According to r2SCAN+U, monoclinic V2MoO5 (Cc) has a calculated smallest direct gap of 0.95 eV.
According to the learned potential PET-OMATPES, at its own relaxed structure and not DFT's, La3Co (I4/mmm) has a MLIP-relaxed volume of 31.79 Å³ per atom, a MLFF-predicted E_form after MLFF relaxation of 0.037 eV/atom and a ML-potential decomposition energy (negative if stable, all structures relaxed with the same potential) of 106 meV atom⁻¹.
At the r2SCAN+U level, monoclinic Ho5Cr2O12 (C2) shows a modulus of elasticity in shear of 81 GPa and an E-modulus of 211 GPa.
At the DFT (r2SCAN) level, rhombohedral Cr5C2Se (R-3m) shows a volume of 12.5 Å³ per atom.
At the r2SCAN+rVV10 level, tetragonal InSe(301) (I4/m) shows a specific surface energy of 0.57 J/m2.
According to r2SCAN+U, monoclinic NiFe3O5F (C2) has a formation energy of -1.73 eV/atom.
At the DFT (r2SCAN) level, Ni2Pd5Se4 (P21212) (remark: the magnetic order is undecided) shows a maximum local magnetic moment of 0.27 μ_B, a net magnetization of 0.04 T, a magnitude of the spin polarization at the Fermi level of 33 % and an E(lowest non-FM order) − E(FM) of 0.5 meV per magnetic atom.
At the hybrid DFT (HSE06) level, trigonal AlBO3 (P-3m1) shows a calculated band gap of 7.09 eV.
At the r2SCAN+rVV10 level, monoclinic SrC2 shows a formation energy of -0.14 eV/atom. As measured, SrC2 (I4/mmm) has a formation enthalpy of -18 kcal/mol (298 K).
At the DFT (r2SCAN) level, Zn3BN3 (I-43m) shows a formation energy of -0.19 eV/atom.
At the DFT (r2SCAN) level, orthorhombic Sn2Ge (Pnma) shows a magnetic moment of 0.00 μ_B/atom.
At the DFT (r2SCAN) level, Al2O3 (Amm2) shows a magnetic moment of 0.00 μ_B/atom.